Computed values

the half-reaction [Au(OH)2(H2O)2]⁺(aq) + 2 e⁻ → [Au(OH)2]⁻(aq) + 2 H2O was studied in LC-ωPBE-D3(BJ)/SMD//B3LYP-D4 with no outer waters and a literature proton hydration energy (remark: the same calculation in ωB97M-V/SMD missed its lab check; the method's mean absolute error on like measurements is 0.44 V), where its standard electrode potential vs SHE equals 1.07 V.
the aqueous half-reaction [V(H2O)6]³⁺ + e⁻ ⇌ [V(H2O)6]²⁺ was studied in PBE0-D3(BJ)/SMD//B3LYP-D4 with 12 explicit outer waters (remark: the method's mean absolute error on like measurements is 0.19 V), where its standard electrode potential vs SHE equals -0.19 V.
the aqueous half-reaction [Pd(OH)2(H2O)4]²⁺ + 2 H⁺ + 2 e⁻ ⇌ [Pd(H2O)4]²⁺ + 2 H2O was studied in r2SCAN-D4/SMD//B3LYP-D4 with no outer waters (remark: the same calculation in ωB97M-V/SMD missed its lab check; the method's mean absolute error on like measurements is 0.26 V), where its standard electrode potential vs SHE equals 1.33 V.
Within PBE0-D3(BJ)/SMD//B3LYP-D4 with 12 explicit outer waters, the aqueous half-reaction [Cu(NH3)(H2O)4]²⁺ + e⁻ ⇌ [Cu(NH3)(H2O)2]⁺ + 2 H2O (remark: the method's mean absolute error on like measurements is 0.19 V) is found to have a standard electrode potential vs SHE of 0.26 V.
the aqueous half-reaction [Cu(C4H5NO4)(H2O)3] + e⁻ ⇌ [Cu(C4H5NO4)(H2O)]⁻ + 2 H2O (ligand, in any protonation state: iminodiacetate) was studied in ωB97M-V/SMD//B3LYP-D4 with 12 explicit outer waters (remark: the method's mean absolute error on like measurements is 0.19 V), where its standard electrode potential vs SHE equals -0.37 V.
Within r2SCAN-D4/SMD//B3LYP-D4 with 12 explicit outer waters, the aqueous half-reaction [SnCl4(H2O)2] + 2 e⁻ ⇌ [SnCl4]²⁻ + 2 H2O (remark: the method's mean absolute error on like measurements is 0.30 V; a species may have a lower form) is found to have a standard electrode potential vs SHE of -0.02 V.
the aqueous half-reaction [Ti(OH)(H2O)5]³⁺ + e⁻ ⇌ [Ti(OH)(H2O)5]²⁺ was studied in r2SCAN-D4/SMD//B3LYP-D4 with 12 explicit outer waters (remark: the method's mean absolute error on like measurements is 0.30 V), where its standard electrode potential vs SHE equals -0.20 V.
the aqueous half-reaction [CrO2F(OH)] + 2 H2O + 3 H⁺ + 3 e⁻ ⇌ [CrF(OH)2(H2O)3] was studied in LC-ωPBE-D3(BJ)/SMD//B3LYP-D4 with no outer waters (remark: the same calculation in ωB97M-V/SMD missed its lab check; the method's mean absolute error on like measurements is 0.44 V), where its standard electrode potential vs SHE equals 1.39 V.
the aqueous-phase redox equilibrium [SnCl(OH)4(H2O)]⁻ + 2 e⁻ + 2 H⁺ ⇌ [SnCl(OH)2]⁻ + 3 H2O was studied in DLPNO-CCSD(T)/CBS//B3LYP-D4 plus ωB97M-V/SMD solvation with no outer waters (remark: the same calculation in ωB97M-V/SMD missed its lab check; the method's mean absolute error on like measurements is 0.29 V), where its standard electrode potential vs SHE equals 0.30 V.
the aqueous half-reaction [MoO3F2(H2O)]²⁻ + H⁺ + e⁻ ⇌ [MoOF2(OH)3]²⁻ was studied in r2SCAN-D4/SMD//B3LYP-D4 with 12 explicit outer waters (remark: the method's mean absolute error on like measurements is 0.30 V), where its standard electrode potential vs SHE equals -0.37 V.
the aqueous half-reaction [MoO2(OH)(H2O)3]⁺ + H⁺ + e⁻ ⇌ [MoO(OH)2(H2O)3]⁺ was studied in r2SCAN-D4/SMD//B3LYP-D4 with 12 explicit outer waters (remark: the method's mean absolute error on like measurements is 0.30 V), where its standard electrode potential vs SHE equals -0.16 V.
Within PBE0-D3(BJ)/SMD//B3LYP-D4 with 12 explicit outer waters, the aqueous half-reaction [RuF3(OH)2(H2O)]⁻ + e⁻ ⇌ [RuF3(OH)2(H2O)]²⁻ (remark: the method's mean absolute error on like measurements is 0.19 V) is found to have a standard electrode potential vs SHE of 0.17 V.
the aqueous half-reaction [Cu(OH)(H2O)5]²⁺ + e⁻ ⇌ [Cu(OH)(H2O)5]⁺ was studied in r2SCAN-D4/SMD//B3LYP-D4 with no outer waters and a literature proton hydration energy (remark: the same calculation in ωB97M-V/SMD missed its lab check; the method's mean absolute error on like measurements is 0.26 V; a ligand is largely a radical, so the oxidation state is only formal), where its standard electrode potential vs SHE equals 2.50 V.
the aqueous half-reaction [CrO3Cl2]²⁻ + H2O + 3 H⁺ + 3 e⁻ ⇌ [CrCl2(OH)3(H2O)]²⁻ was studied in LC-ωPBE-D3(BJ)/SMD//B3LYP-D4 with no outer waters (remark: the same calculation in ωB97M-V/SMD missed its lab check; the method's mean absolute error on like measurements is 0.44 V), where its standard electrode potential vs SHE equals 1.33 V.
Within ωB97M-V/SMD//B3LYP-D4 with 12 explicit outer waters, the aqueous half-reaction [MoO3F(H2O)2]⁻ + e⁻ ⇌ [MoOF(OH)4]²⁻ (remark: the method's mean absolute error on like measurements is 0.19 V) is found to have a standard electrode potential vs SHE of -0.32 V.
the aqueous half-reaction [MoOCl2(OH)2(H2O)]⁻ + H⁺ + e⁻ ⇌ [MoCl2(OH)3(H2O)]⁻ was studied in ωB97M-V/SMD//B3LYP-D4 with no outer waters (remark: this method missed its lab check; the method's mean absolute error on like measurements is 0.49 V), where its standard electrode potential vs SHE equals -0.04 V.